Calculated properties

Q: What does r2SCAN+rVV10 give for calcium-doped Hf0.5Zr0.5O2, antipolar orthorhombic phase (Pbca), 9.38% of cation sites doped, 4.69% of oxygen sites vacant as compensation (fully relaxed Zr15Hf14Ca3O61 supercell, one special quasi-random structure)?
A: The volume per cation is 33.79 Å³.